Simulation summary

TiO2 (space group I41/amd) (anatase structure, in shear on (010) along [100], other stresses relaxed) was studied in r²SCAN, where its stiffness of the softest long-wavelength acoustic wave (at 14% shear strain) equals 34.8 GPa.